Computed values

Task: estimate the HSEsol result for In₁₅BiTe₈Se₁₆ in P1 (NSP calculation).
Answer: calculated energy band gap 1.99 eV

Q: What does DFT-HSE06 give for Nb₂CaO₄ in Pbcn?
A: The calculated energy band gap is 2.20 eV.